With r2SCAN meta-GGA, we obtain for Nb8AlCo3Mo4 (#221) a density of 8.648 g/cm³, a mean distance to the nearest neighbour of 2.723 Å, a lattice constant a of 6.346 Å and a mean distance from the Co site to its 8 nearest neighbours of 2.731 Å.
Calculations on YCuZnGa2 (#107) with r2SCAN meta-GGA yield a density of 6.816 g/cm³, a mean distance to the nearest neighbour of 2.531 Å, a lattice constant a of 4.082 Å, a lattice constant c of 10.45 Å and a mean distance from the Ga site to its 8 nearest neighbours of 2.692 Å.
With HSE06 hybrid DFT, we obtain for K2PbZn2S4 (C2/m) a density of 3.943 g/cm³, a mean distance to the nearest neighbour of 2.612 Å, a lattice constant a of 15.75 Å, a lattice constant b of 4.016 Å, a lattice constant c of 7.827 Å and a β of the conventional cell of 112.2 °.
With r²SCAN+D3(BJ), we obtain for FePtSe (P-3m1) a density of 10.23 g/cm³, a mean distance to the nearest neighbour of 2.434 Å, a lattice constant a of 3.988 Å, a lattice constant c of 7.778 Å and a mean distance from the Pt site to its 10 nearest neighbours of 2.692 Å.
Calculations on AgPtAu6 (#139) with r2SCAN meta-GGA yield a density of 17.90 g/cm³, a mean distance to the nearest neighbour of 2.859 Å, a lattice constant a of 4.169 Å, a lattice constant c of 15.85 Å and a mean distance from the Ag site to its 12 nearest neighbours of 2.882 Å.
Calculations on SiSbTe3 (#8) (ordered Cm structure with 63% unlike-atom pairs) with r²SCAN+rVV10 yield a density of 5.979 g/cm³, a mean distance to the nearest neighbour of 2.811 Å, a lattice constant a of 7.110 Å, a lattice constant b of 12.22 Å, a lattice constant c of 10.50 Å and a β of the conventional cell of 103.3 °.
Calculations on Zr2PbP (#194) with r2SCAN meta-GGA yield a density of 7.992 g/cm³, a mean distance to the nearest neighbour of 2.701 Å, a lattice constant a of 3.716 Å, a lattice constant c of 14.62 Å and a mean distance from the Pb site to its 6 nearest neighbours of 3.108 Å.
Calculations on ScCuS2 (#166) with HSE06 hybrid DFT yield a density of 3.260 g/cm³, a mean distance to the nearest neighbour of 2.253 Å, a lattice constant a of 3.806 Å, a lattice constant c of 21.03 Å and a mean distance from the S site to its first shell of neighbours of 2.142 Å.
With rVV10, we obtain for C48H20I4 (#2) a density of 2.184 g/cm³, a mean distance to the nearest neighbour of 1.271 Å, a lattice constant a of 4.087 Å, a lattice constant b of 14.55 Å, a lattice constant c of 15.97 Å and a mean distance from the I site to its first shell of neighbours of 2.121 Å.
With DFT (PBEsol), we obtain for IrAgCu2 (#10) a density of 13.12 g/cm³, a mean distance to the nearest neighbour of 2.641 Å, a lattice constant a of 4.573 Å, a lattice constant b of 2.644 Å, a lattice constant c of 4.791 Å and a β of the conventional cell of 111.0 °.
With DFT (PBEsol), we obtain for PbHgSi2P4 (#82) a density of 5.658 g/cm³, a mean distance to the nearest neighbour of 2.363 Å, a lattice constant a of 6.242 Å, a lattice constant c of 8.858 Å and a mean distance from the Pb site to its 4 nearest neighbours of 2.830 Å.
With r2SCAN meta-GGA, we obtain for Ba2Y2Si2O (#139) a density of 4.548 g/cm³, a mean distance to the nearest neighbour of 2.752 Å, a lattice constant a of 4.691 Å, a lattice constant c of 17.41 Å and a mean distance from the Si site to its 4 nearest neighbours of 3.086 Å.
Calculations on Cd3HgTe4 (Pm-3m) with r2SCAN meta-GGA yield a density of 7.721 g/cm³, a mean distance to the nearest neighbour of 3.043 Å, a lattice constant a of 6.086 Å and a mean distance from the Hg site to its 6 nearest neighbours of 3.043 Å.
Calculations on PdAu3Ga6 (P3m1) with DFT (PBEsol) (remark: doubtful) yield a density of 10.16 g/cm³.
With r2SCAN meta-GGA, we obtain for Sr2Mg2SiGe (#26) a density of 3.519 g/cm³, a mean distance to the nearest neighbour of 2.945 Å, a lattice constant a of 4.609 Å, a lattice constant c of 7.827 Å and a mean distance from the Sr site to its 16 nearest neighbours of 3.599 Å.
Calculations on Ag2InCl5 (#63) with DFT (PBEsol) yield a density of 4.002 g/cm³, a mean distance to the nearest neighbour of 2.522 Å, a lattice constant a of 5.231 Å, a lattice constant b of 12.89 Å, a lattice constant c of 12.49 Å and a mean distance from the Cl site to its first shell of neighbours of 2.609 Å.
Calculations on palladium bromide (#205) with DFT (PBEsol) yield a density of 6.792 g/cm³, a mean distance to the nearest neighbour of 2.610 Å, a lattice constant a of 6.385 Å and a mean distance from the Br site to its 3 nearest neighbours of 2.610 Å. Experiment gives PdBr2 (P21/c) a density of 5.17 g/cm³ (289 K).
Calculations on ZrVTi2Si4 (#47) with r2SCAN meta-GGA yield a density of 4.866 g/cm³, a mean distance to the nearest neighbour of 2.576 Å, a lattice constant a of 3.610 Å, a lattice constant b of 4.385 Å, a lattice constant c of 7.551 Å and a mean distance from the V site to its 12 nearest neighbours of 2.735 Å.
Calculations on Mg2Pt5P2 (#123) with r2SCAN meta-GGA yield a density of 13.01 g/cm³, a mean distance to the nearest neighbour of 2.471 Å, a lattice constant a of 4.062 Å, a lattice constant c of 8.402 Å and a mean distance from the Pt site to its first shell of neighbours of 2.693 Å.
Calculations on CuAgAl2Te4 (#40) with r2SCAN meta-GGA yield a density of 5.218 g/cm³, a mean distance to the nearest neighbour of 2.600 Å, a lattice constant a of 8.717 Å, a lattice constant b of 8.715 Å and a lattice constant c of 12.33 Å.
With r2SCAN meta-GGA, we obtain for Sn7S6Te (#166) a density of 5.348 g/cm³, a mean distance to the nearest neighbour of 2.929 Å, a lattice constant a of 4.170 Å, a lattice constant c of 71.21 Å and a mean distance from the Sn site to its 6 nearest neighbours of 2.946 Å.
With r²SCAN+D3(BJ), we obtain for TaSn3S4Te4 (#6) a density of 5.440 g/cm³, a mean distance to the nearest neighbour of 2.628 Å, a lattice constant a of 6.685 Å, a lattice constant b of 3.737 Å, a lattice constant c of 14.37 Å and a β of the conventional cell of 90.56 °.
With DFT (PBEsol), we obtain for EuNi2In2 (#12) a density of 8.405 g/cm³, a mean distance to the nearest neighbour of 2.594 Å, a lattice constant a of 10.12 Å, a lattice constant b of 4.022 Å, a lattice constant c of 5.002 Å and a β of the conventional cell of 104.5 °.
With r2SCAN meta-GGA, we obtain for Ta3Au3Zn3Al2Ga (#2) a density of 12.67 g/cm³, a mean distance to the nearest neighbour of 2.746 Å, a lattice constant a of 5.775 Å, a lattice constant b of 8.620 Å, a lattice constant c of 9.070 Å and a mean distance from the Ta site to its 12 nearest neighbours of 2.824 Å.